Simulation summary

| Formula | Space group | Functional | m_e* (∥ ab) [m_0] | Effective mass of electrons along the crystallographic c axis [m_0] |
|---|---|---|---|---|
| tetragonal Mg₁₄ZnMnO₁₆ | No. 123 | r2SCAN+U | 0.38 | 0.37 |